First-principles data

Calculations on Sr3Pt4Al4 (space group I-42m, no. 121) with HISS yield a density of states N(E) averaged over approximately EF ± 0.4 eV of 0.344 states/eV per atom.
With r2SCAN+SOC, we obtain for the Al_Nb defect in cubic Laves phase NbCr2 (1 out of 8) a density of states N(E) averaged over approximately EF ± 0.4 eV of 0.792 states/eV per atom.
With mBEEF, we obtain for the (010) facet of RuRhPtAl3 (space group Amm2, no. 38) (4.2 Å thin film) a density of states N(E) averaged over approximately EF ± 0.2 eV of 0.543 states/eV per atom.
Calculations on As substituting for Se (site 3 of 3) in Ta2PdSe6 (space group C2/m) (1 in 30) with optB88-vdW (remark: doubtful: it includes the strain energy of another functional's geometry) yield a substitution energy E_sub of 1.33 eV.
Calculations on Rh substituting for Ge in Ge2N2O (space group Cm) (1 in 12) with DFT (PBEsol) (remark: doubtful: it relaxed to a cell whose proportions differ from the given one's by over 8%) yield a M_tot per cell of 1 Bohr magnetons and a maximum site-projected spin moment of 0.432 Bohr magnetons.
Calculations on the Mo_V defect in NaAgV2O4F4 (space group P2/c, no. 13) (1 out of 8) with HSE06 hybrid DFT yield a lattice parameter a of 10.44 Å, a b lattice parameter of 5.991 Å, a c lattice constant of 4.995 Å, an average bond length at the dopant site (5 nearest neighbors) of 1.847 Å and an atomic volume change ΔΩ/Ω0 of 1.423 %.
With r2SCAN+rVV10, we obtain for the (100) facet of V2MoO6 (space group P42/mnm, no. 136) (9.3 Å thin film) a theoretical bandgap of 0.00 eV.
Calculations on the (10-10) facet of IrPd2Te6 (space group P-31m, no. 162) (6.2 Å thin film) with r2SCAN meta-GGA yield a surface energy γ of 0.61 J m-2.
With DFT-LDA, we obtain for an atomically thin sheet of AuAlClBr3 (space group P1, no. 1) (2L) (remark: doubtful) an electron affinity χ of 4.46 eV.
Calculations on the (100) facet of Si3Ge2Sn (space group I-4m2, no. 119) (d_slab = 6.0 Å, hydrogen termination) with r2SCAN+SOC (remark: doubtful: it includes the strain energy of another functional's geometry) yield a γ (relative to bulk and molecular H2) of 0.227 J m-2.
Calculations on the La_Hf defect (4-fold site) in Hf3Ge2 (space group P4/mbm, no. 127) (1 out of 18) with r2SCAN+SOC yield a density of states N(E) averaged over approximately EF ± 0.4 eV of 0.605 states/eV per atom.
Calculations on the Cl_O defect (5-fold site) in RbLiCrO4 (space group P31c, no. 159) (1 out of 24) with vdW-DF-C09 yield a theoretical widest band gap in the vicinity of the Fermi level of 2.751 eV.
With HSE06 hybrid DFT, we obtain for the (001) facet of Cr2TeO6 (space group P42/mnm, no. 136) (4.6 Å thin film) a surface energy γ of 2.04 J m-2.
With DFT-LDA, we obtain for fluorite-type PtSn2 (remark: doubtful: it includes the strain energy of another functional's geometry) a formation energy per atom of -0.50 eV atom⁻¹.
With HSE06 hybrid DFT, we obtain for In2Al4P5As (space group P3m1, no. 156) a theoretical widest band gap in the vicinity of the Fermi level of 2.103 eV and a theoretical E_gap (HOMO-LUMO) of 2.103 eV.
With optPBE-vdW, we obtain for the neutral H_i defect in SnGe5Si8 (space group R3m, no. 160) (42 atoms per supercell, pure elements as reference) (remark: doubtful: it includes the strain energy of another functional's geometry) an E_form of 1.28 eV.